[ωB97M-V/SMD//B3LYP-D4 with no outer waters] aqueous [ReO3(C4H5O6)(H2O)], distorted octahedral, singlet, ligand bound by 1 alcohol O and 1 carboxyl O, protonated at alcohol O and carboxyl O ×2; ligand, in any protonation state: L-tartrate: Wiberg bond order from Re to the ligand's alcohol O = 0.53, Re–O(carboxy) WBI = 0.20, WBI_min(Re–O_oxo) = 1.49, max WBI(Re–O_oxo) = 1.57, rhenium–water Wiberg bond order (WBO) = 0.21